First-principles data

Compound & Symmetry & Case & Theory & Remark & Result \\
\hline
cubic HfRh$_2$Zn & Fm$\bar{3}$m, No. 225 & - & DFT-PBEsol & - & e-ph coupling constant 0.101; electronic mean free path ℓ at room temperature 25.42 nm \\
orthorhombic Nb$_2$CN & Pmma, No. 51 & - & DFT-PBEsol & - & e-ph coupling constant 0.528; electronic mean free path ℓ at room temperature 5.327 nm \\
NbTiGeSi3 & C2 & on the lattice of HfTiGeSi3 & DFT-r2SCAN & - & e-ph coupling constant 0.220; electronic mean free path ℓ at room temperature 16.63 nm \\
V3WSi2 & Fmm2 & - & DFT-r2SCAN & - & e-ph coupling constant 0.879; electronic mean free path ℓ at room temperature 1.813 nm \\
orthorhombic VWCN & Amm2, No. 38 & using the NbWCN cell parameters & DFT-r2SCAN & doubtful & e-ph coupling constant 0.109; electronic mean free path ℓ at room temperature 16.04 nm \\
orthorhombic PtCuAl & Ama2, No. 40 & - & DFT-r2SCAN & - & e-ph coupling constant 0.393; electronic mean free path ℓ at room temperature 10.10 nm \\
C54 TiSi2 & Fddd & - & DFT-r2SCAN & - & e-ph coupling constant 0.297; electronic mean free path ℓ at room temperature 12.12 nm \\
orthorhombic CoPdSi$_2$ & Pmc2$_1$, No. 26 & using the IrPdSi$_2$ cell parameters & DFT-r2SCAN & - & e-ph coupling constant 0.344; electronic mean free path ℓ at room temperature 6.739 nm \\
orthorhombic Nb$_2$PtSi$_2$ & Immm, No. 71 & using the Nb$_2$NiSi$_2$ cell parameters & DFT-PBEsol & - & e-ph coupling constant 0.231; electronic mean free path ℓ at room temperature 10.68 nm \\
orthorhombic Ti$_2$Si & Immm, No. 71 & - & DFT-PBEsol & - & e-ph coupling constant 0.310; electronic mean free path ℓ at room temperature 4.951 nm \\
cubic AgCuSi & F$\bar{4}$3m, No. 216 & - & DFT-r2SCAN & - & e-ph coupling constant 0.431; electronic mean free path ℓ at room temperature 10.66 nm \\
W4C3 & Cmmm & on the lattice of V4C3 & DFT-r2SCAN & - & e-ph coupling constant 0.725; electronic mean free path ℓ at room temperature 4.581 nm \\
orthorhombic TaZr$_3$CN$_3$ & Pmm2, No. 25 & using the HfZr$_3$CN$_3$ cell parameters & DFT-PBEsol & - & e-ph coupling constant 0.998; electronic mean free path ℓ at room temperature 3.632 nm \\
monoclinic Y$_2$CoAl$_3$ & Cm, No. 8 & - & DFT-r2SCAN & - & e-ph coupling constant 0.788; electronic mean free path ℓ at room temperature 2.162 nm \\
orthorhombic ZrTiSi & Fmmm, No. 69 & - & DFT-r2SCAN & - & e-ph coupling constant 0.240; electronic mean free path ℓ at room temperature 7.733 nm \\
orthorhombic Sr$_2$PtZn & Amm2, No. 38 & - & DFT-r2SCAN & - & e-ph coupling constant 0.241; electronic mean free path ℓ at room temperature 10.49 nm \\
orthorhombic CoNiGe$_2$ & Pmc2$_1$, No. 26 & - & DFT-PBEsol & - & e-ph coupling constant 0.318; electronic mean free path ℓ at room temperature 4.427 nm \\
tetragonal Zr$_2$Si (dizirconium silicide) & I4/mcm, No. 140 & - & DFT-PBEsol & doubtful: two programs disagree under PBEsol & e-ph coupling constant 0.191 \\
cubic Ti$_2$NbZn & Fm$\bar{3}$m, No. 225 & - & DFT-r2SCAN & - & e-ph coupling constant 0.787; electronic mean free path ℓ at room temperature 2.128 nm \\
monoclinic LaN$_2$ & C2/c, No. 15 & - & DFT-r2SCAN & - & e-ph coupling constant 0.490; electronic mean free path ℓ at room temperature 4.623 nm \\
Li2PtIn & F-43m & - & DFT-r2SCAN & - & e-ph coupling constant 0.412; electronic mean free path ℓ at room temperature 11.20 nm \\
monoclinic Zr$_2$TiPtSi$_4$ & Pm, No. 6 & using the Zr$_2$TiNiSi$_4$ cell parameters & DFT-PBEsol & - & e-ph coupling constant 0.534; electronic mean free path ℓ at room temperature 3.808 nm \\
TiNiAl2 & Cmcm & on the lattice of ScNiAl2 & DFT-PBEsol & - & e-ph coupling constant 0.576; electronic mean free path ℓ at room temperature 3.040 nm \\
cubic LiAg$_2$Ge & Fm$\bar{3}$m, No. 225 & - & DFT-PBEsol & - & e-ph coupling constant 0.435; electronic mean free path ℓ at room temperature 10.51 nm \\